Randomly placed Ge atoms on Si sites in NiSi2 (Fm-3m) (12.1 per 100 lattice sites, or 18% of the Si sites) was studied in DFT (PBEsol), where its typical distance from Ge to the nearest Ge equals 2.78 Å, its typical distance from Ge to the nearest Ni equals 2.38 Å, its typical distance from Ge to the nearest Si equals 2.71 Å, its typical distance from Ni to the nearest Ni equals 3.76 Å, its typical distance from Ni to the nearest Si equals 2.31 Å and its typical distance from Si to the nearest Si equals 2.68 Å.